First-principles data

| Crystal | Space group | System | Theory | Remark | Result |
|---|---|---|---|---|---|
| monoclinic hafnium dioxide | - | N interstitial (Nᵢ), net spin 1 μB at charge +2 and 0 μB at charge +1 | HISS | such values missed their lab check | emission FWHM at 0 K for electron capture in charge state +2 0.46 eV |
| hcp ruthenium metal | P6₃/mmc | vacancy-assisted diffusion of substitutional W on Ru sites, path: the lowest for long-range travel | RPBE | - | migration barrier 2.19 eV |
| the gas-phase dissociative ionization e⁻ + WF5(SH) → WF4(SH) + F⁺ + 2 e⁻ | - | - | ωB97M-V//ωB97X-D3(BJ) | not checked against measurements | thermochemical threshold at 0 K 21.48 eV |
| bare TiN(100) | - | reaction BH3 → BH2* + H* (dissociative adsorption), 1.16 nm² cell | r²SCAN+rVV10 | - | ZPE(TS) − ZPE(adsorbed state) -0.17 eV; zero-point correction to E_TS, with the separated reactants as the zero of energy -0.01 eV; ZPE correction to the adsorption energy of the unreacted adsorbed state 0.16 eV; zero-point vibrational contribution to the energy of reaction, with the separated reactants as the zero of energy and the product as the final state 0.02 eV |
| gaseous SnBrI2 | - | name: bromodiiodotin | PBE0-D3(BJ)//ωB97X-D3(BJ) | not checked against measurements; probably a little low, as the bonds to iodine come out too short | EA_vert 3.12 eV; vertical photodetachment energy of the anion 4.01 eV |
| gas-phase reaction AsH2Et → AsH3 + C2H4 | - | - | transition-state theory on ωB97M(2)//PBE0-D3(BJ) | not checked against measurements | log10 of the high-pressure-limit rate constant in s⁻¹ at 200 °C -17.4; log10 of the high-pressure-limit rate constant in s⁻¹ at 300 °C -12.0; log10 of the high-pressure-limit rate constant in s⁻¹ at 400 °C -8.1 |
| gas-phase dissociative electron attachment e⁻ + Ni(MeCp)(allyl) → Ni(MeCp) + allyl⁻ | - | - | ωB97M-V//ωB97X-D3(BJ) | not checked against measurements | thermochemical threshold at 0 K 2.42 eV |
| aqueous-phase deprotonation reaction [MoF(H₂O)₅]²⁺ → [MoF(OH)(H₂O)₄]⁺ + H⁺ | - | - | PBE0-D3(BJ)/SMD//B3LYP-D4 with no outer waters and a literature proton hydration energy | the same calculation in ωB97M-V/SMD missed its lab check; the method's mean absolute error on like measurements is 4.1 log units | negative base-10 logarithm of the acid dissociation constant at 25 °C 3.4 |
| an O vacancy with added H near the interface of Al2O3 on Si(001) | - | 0.2 Å into the amorphous Al2O3 from interface 1, the upper (001) face of Si against Al2O3 | r²SCAN | one site in one model; not checked against measurements | H binding energy at fixed charge state q = 0 (free-atom reference, positive = bound) 1.51 eV; BE relative to gas-phase atomic H (E_F − E_V = 0 in Si, positive = favorable binding) 2.25 eV; E_b vs. free H atom (E_F at Si midgap, positive if bound) 1.87 eV |
| gaseous RuHF3 | - | name: trifluorohydridoruthenium | binary-encounter-Bethe (BEB) theory on Hartree-Fock orbitals with an ωB97M-V threshold | not checked against measurements; Hartree-Fock's electronic state may differ from DFT's; a ground state's spin is unsure | electron-impact TICS at 100 eV 7.63 Å²; electron-impact TICS at 200 eV 6.98 Å²; electron-impact TICS at 500 eV 4.61 Å²; electron-impact TICS at 1000 eV 2.94 Å² |
| zinc blende boron nitride | - | Ta at the B position (Ta(B)), neutral, 2 unpaired electrons | PBEsol (partly with r²SCAN force constants) + T-matrix | not checked against measurements; leaves out scattering by the defect's spin or reorientation; rough, as a distortion around the defect is nearly unstable; the force constants are rough | phonon frequency at the scattering resonance 1.3 THz |
| MoSi2 | I4/mmm | C11b structure, in shear on (011) along [100], other stresses relaxed | PBEsol | past the first instability in r2SCAN | τ_true(γ = 17.5%) 27.4 GPa; τ_true(γ = 18.5%) 27.6 GPa; τ_true(γ = 19.2%) 27.6 GPa; τ_true(γ = 20.1%) 27.0 GPa; τ_true(γ = 21%) 26.2 GPa |
| amorphous InGaZnO4 of low density (4.75 g/cm³) | - | O atom (bonded to 1 Ga and 2 Zn; 2.62 Å from the defect) at interstitial H (charge -1; as H on metal; nearest metals Zn at 1.6 Å, In at 2.1 Å, Zn at 2.1 Å, Ga at 3.0 Å and In at 3.2 Å) | r²SCAN | such values missed their lab check; a learned potential made the glass; usually not the lowest form at this charge | ¹⁷O QCC (C_Q) 5.72 MHz; quadrupole asymmetry parameter η 0.77 |
| gaseous [ScEt3]2 | - | - | PBE0-D3(BJ) | - | dipole moment 0.32 D; HOMO eigenvalue -5.95 eV; calculated HOMO-LUMO energy gap 5.27 eV; zero-point vibrational correction 996.2 kJ mol⁻¹; standard molar entropy S°_m(298 K) 730 J/(mol K); harmonic frequency of the strongest IR band 3053 1/cm |
| Mo(110)-(2×1)-O (0.5 ML, threefold hollow sites) | - | reaction Hf(NMe2)4 → C8H23HfN4* + H* (by C-H scission, on the surface's metal atoms; Hf(NMe2)4 = tetrakis(dimethylamido)hafnium), 1.12 nm² cell | r²SCAN+rVV10 | not checked against measurements; other bonds change too | ΔE_rxn (separated reactants → adsorbed products, surface annealed) -2.87 eV |
| HF on hydroxylated β-Ga₂O₃(010) with 5.8 μ1-OH and 5.8 bridging OH per nm² | - | coverage 0.73 per nm², intact | r²SCAN+rVV10 | at best metastable, as a reacted form is lower in r2SCAN+rVV10 | Bader charge on the adsorbate (net, positive for electron loss) -0.08 e; ΔE_vac on adsorption 0.25 eV |
| interstitial O₂ in a-InGaZnO with In:Ga:Zn = 3:1:2 | - | at a site beside a void where it rests at charge 0 as a triplet O2 molecule, with O bonded to Zn at 2.45 Å, and O bonded to no metal | HSE06 | a learned potential made the glass; not checked against measurements, and a related check on crystals missed; one site in one model | E_c − ε(0/-2) 0.25 eV |
| the reaction NiCl2(g) + SiH3Cl(g) → NiSi(s) + Cl2(g) + H2(g) + HCl(g) | - | - | rev-vdW-DF2 | this method missed its lab check, putting depositions too far uphill | electronic energy change of the reaction, ΔE -0.16 eV; Gibbs free energy change at 200 °C for gaseous reactants and products each at 1 bar -0.50 eV; Gibbs free energy change at 300 °C for gaseous reactants and products each at 1 bar -0.56 eV; Gibbs free energy change at 400 °C for gaseous reactants and products each at 1 bar -0.62 eV |
| bare C54-phase TiSi₂(001) | - | F atom (bonded to Ti of the surface; one of 2 alike) of reacted NF3 (split into N (on Si and Ti), F (on Si) and 2 × F (on Ti)), coverage 0.64 per nm² | r²SCAN ΔSCF on r²SCAN+rVV10 geometries | not checked against measurements; the thin slab distorts; the surface is metastable, as it has a lower form; other products may be lower | F 1s core-level shift (CLS) from F bound to N in gas-phase NF₃ after conversion to the vacuum scale by adding the adsorbate-free surface's work function -7.34 eV; F 1s binding-energy shift excluding final-state relaxation, relative to F bound to N in gaseous NF₃ and aligned to the vacuum level by adding the adsorbate-free work function -3.80 eV; final-state contribution to the F 1s core-level shift relative to F bonded to N in gas-phase NF₃, with the work function of the adsorbate-free surface added -3.54 eV |
| gas-phase dissociation Al(vinyl) → Al + C2H3 | - | - | B2GP-PLYP-D3(BJ)//ωB97X-D3(BJ) | not checked against measurements | energy required to break the bond at T = 0 K 3.41 eV |
| elementary step NH₃(ads) + Cl(ads) → NH₂(ads) + HCl(ads) on θ-CuAl₂(001) with Al termination | - | - | r²SCAN+rVV10//rev-vdW-DF2 | not checked against measurements | reaction energy relative to isolated adsorbed species, without coadsorbate interactions 0.93 eV |
| wurtzite AlN with Cr on 4.17% of the cation sites | - | stress-free, one quasi-random Al46Cr2N48 cell, uniform polarization reversal through the layered hexagonal structure | r²SCAN+rVV10 | - | volume per cation site at the transition state 19.72 Å^3; c/a ratio in the transition-state geometry 1.307; calculated E_g (at the transition state) 1.18 eV |
| indium-doped AlN, hexagonal BN-like polymorph with planarity enforced, 33.3% cation-site doping | - | stress-free, one quasi-random Al32In16N48 cell | HSE06 on r²SCAN+rVV10 geometries | this method missed its lab check | calculated E_g (counting any defect levels) 2.69 eV |
| vacant oxygen site near the boundary between (112̄0)-oriented ZnO and its amorphous Al₂O₃ overlayer | - | 2.3 Å into the ZnO from interface 1, total charge +1, reaction: H in the O vacancy → the vacancy + H on a nearby anion | r²SCAN + harmonic transition-state theory | one path at one site in one model; only H's modes are counted; no tunnelling; not checked against measurements | H/D KIE for the forward step at 125 °C 1.5; H/D KIE for the forward step at 400 °C 1.4 |
| gaseous W(CO)2(NH3) | - | name: amminedicarbonyltungsten | ωB97M-V//ωB97X-D3(BJ) | not checked against measurements; spin-contaminated | EA_vert 0.69 eV |
| transition state in the aqueous cleavage of the Zr-O bond of ZrF3-OZr(OH)3 (a cluster model of ZrO2) by OH⁻ | - | 3 further explicit waters, etchant at 1 mol/L, hydrolysis; at this point: Zr-O breaks | B3LYP-D4/C-PCM | - | Zr–O_LG distance (LG: leaving group) 3.413 Å; magnitude of the imaginary frequency ν‡ 58 1/cm |
| one Li atom on free-standing pristine monolayer 1H-MoTe2 | - | - | rev-vdW-DF2 on r²SCAN+rVV10 geometries | not checked against measurements | energy barrier for passing through the monolayer from the landing site 1.48 eV |
| wurtzite AlN doped with 8.33% Sc on the cation sites | - | (0001) film at 0% biaxial strain, one quasi-random Al44Sc4N48 cell | r²SCAN+rVV10 | not checked against measurements | static k value perpendicular to the c-axis at fixed strain 8.18; static relative permittivity ε_r along c at constant strain 9.98 |
| zinc blende gallium antimonide | - | Sn at the Ga position (Sn(Ga)) | HSE06 + a hydrogenic model with r²SCAN's band mass | an unsure finite-size correction; spin-orbit coupling matters here, and is left out; this method missed its lab check | ε(+1/0) − E_v 0.88 eV; E_c − ε(+1/0) 0.00 eV |
| Mg₃Cd | P6₃/mmc | r2SCAN structure | HSE06 + Boltzmann transport with a constant mean free path | the same calculation in r2SCAN missed its lab check | Hall carrier concentration n_H at 295 K (from the magnitude of the mean R_H) 3.03 ×10²² cm⁻³; μ_H(295 K) per nm of mean free path 1.42 cm2/V·s |
| otherwise clean silicon (001)-(2×1) surface | - | reaction SiHCl* → Si* + HCl(g) (elimination from an adsorbed fragment; the group's Cl leaves with one of its own H atoms) bridging neighbouring atoms of two dimers in one row (Si and Si), 2.36 nm² cell | HSE06-D3(BJ)//r²SCAN+rVV10 | not checked against measurements; a state with two lone dangling bonds may have a lower, spin-polarized form | overall reaction energy, products separated 2.11 eV |
| amorphous In-Ga oxide (In:Ga = 1:2) | - | O atom (neighbours Ga at 1.89 Å (which has 5 O), In at 2.07 Å (5 O), In at 2.19 Å (5 O); 2.36 Å from the defect) at an O vacancy (charge +1; the missing O was bonded to 1 In and 2 Ga; nearest metals Ga at 1.8 Å, Ga at 1.9 Å, In at 2.0 Å, Ga at 3.0 Å and Ga at 3.3 Å) | LAK on r²SCAN geometries | a learned potential made the glass; this form is never the stable one in HSE06 | s-projected atomic spin population (PAW sphere) 0.009 electrons; spin-up minus spin-down p occupancy of the atom's PAW sphere 0.060 electrons |